Computed values

BCo2(312) slab [I4/mcm, No. 140] by DFT-r2SCAN -> γ_surf 2.8 J m⁻²